Simulation summary

compound & symmetry & functional & result \\
\hline
Ni$_{3}$As & Cmcm, #63 & DFT (r2SCAN) & electric field gradient V$_{zz}$ at As -7.95 ×10²¹ V/m²; As-site field-gradient asymmetry parameter 0.01; As quadrupolar coupling magnitude 59.8 MHz; highest nuclear quadrupole resonance frequency of arsenic 29.9 MHz \\
Fr2LiRh3F12 & R-3m & DFT (r2SCAN) & electric field gradient V$_{zz}$ at Rh -11.3 ×10²¹ V/m²; Rh-site field-gradient asymmetry parameter 0.01 \\
Hf$_{3}$Te$_{4}$ & P6$_{3}$/m, #176 & r2SCAN+rVV10 & electric field gradient V$_{zz}$ at Hf 7.54 ×10²¹ V/m²; Hf-site field-gradient asymmetry parameter 0.39; Hf quadrupolar coupling magnitude 614 MHz; highest nuclear quadrupole resonance frequency of hafnium 130 MHz \\
CaVSi$_{4}$O$_{10}$ & P4/ncc, #130 & r2SCAN+U & electric field gradient V$_{zz}$ at Ca -1.37 ×10²¹ V/m²; Ca-site field-gradient asymmetry parameter 0.03; Ca quadrupolar coupling magnitude 1.35 MHz; highest nuclear quadrupole resonance frequency of calcium 0.289 MHz; electric field gradient V$_{zz}$ at V 13.9 ×10²¹ V/m²; V-site field-gradient asymmetry parameter 0.75 \\
Ca$_{3}$Mo$_{2}$Si$_{3}$O$_{12}$ & Ia$\bar{3}$d, #230 & r2SCAN+U & electric field gradient V$_{zz}$ at Ca -3.21 ×10²¹ V/m²; Ca-site field-gradient asymmetry parameter 0.47; Ca quadrupolar coupling magnitude 3.17 MHz; highest nuclear quadrupole resonance frequency of calcium 0.664 MHz; electric field gradient V$_{zz}$ at Mo 2.48 ×10²¹ V/m²; Mo-site field-gradient asymmetry parameter 0.00 \\
GaGeS$_{3}$ & C2/m, #12 & r2SCAN+rVV10 & electric field gradient V$_{zz}$ at Ga -5.37 ×10²¹ V/m²; Ga-site field-gradient asymmetry parameter 0.04; Ga quadrupolar coupling magnitude 22.2 MHz; highest nuclear quadrupole resonance frequency of gallium 11.1 MHz; electric field gradient V$_{zz}$ at Ge -0.63 ×10²¹ V/m²; Ge-site field-gradient asymmetry parameter 0.39 \\
Ba$_{6}$NiAg$_{2}$ & P2$_{1}$/c, #14 & DFT (r2SCAN) & electric field gradient V$_{zz}$ at Ni -1.37 ×10²¹ V/m²; Ni-site field-gradient asymmetry parameter 0.41; Ni quadrupolar coupling magnitude 5.37 MHz; highest nuclear quadrupole resonance frequency of nickel 2.76 MHz; electric field gradient V$_{zz}$ at Ag 3.73 ×10²¹ V/m²; Ag-site field-gradient asymmetry parameter 0.60 \\
Ag$_{3}$F$_{12}$Li$_{4}$Rb & Im$\bar{3}$ & DFT (r2SCAN) & electric field gradient V$_{zz}$ at Rb 0.00 ×10²¹ V/m²; electric field gradient V$_{zz}$ at Li 0.05 ×10²¹ V/m²; Li-site field-gradient asymmetry parameter 0.00; Li quadrupolar coupling magnitude 0.046 MHz; highest nuclear quadrupole resonance frequency of lithium 0.023 MHz; electric field gradient V$_{zz}$ at Ag -14.5 ×10²¹ V/m² \\